Ga13C2 (R-3m) | r2SCAN meta-GGA (remark: doubtful) | DOS within ~0.4 eV of E_F 0.247 states/eV per atom
AuGa2 (No. 140) | LAK | DOS within ~0.4 eV of E_F 0.315 states/eV per atom
ScTaC2 (R-3m), S substituting for C, 1 in 14 | DFT (PBEsol) | DOS within ~0.4 eV of E_F 0.166 states/eV per atom
strontium digallide (No. 191) | PBEsol+D3(BJ) | DOS within ~0.4 eV of E_F 0.453 states/eV per atom
PtSTe (No. 164), Sb replacing Te, 1 in 8 | r²SCAN+D3(BJ) | DOS within ~0.4 eV of E_F 0.397 states/eV per atom
α-iron, substitutional Ag, 1 in 32 | TPSS | DOS within ~0.4 eV of E_F 1.044 states/eV per atom | spin polarisation of the electronic states near the Fermi level -0.38 % | maximum atom-resolved spin moment 2.462 μ_B
B2 CoAl (Pm-3m) | DFT (PBEsol) | DOS within ~0.4 eV of E_F 0.422 states/eV per atom
HfZrGa (No. 46) | DFT-LDA | DOS within ~0.4 eV of E_F 0.986 states/eV per atom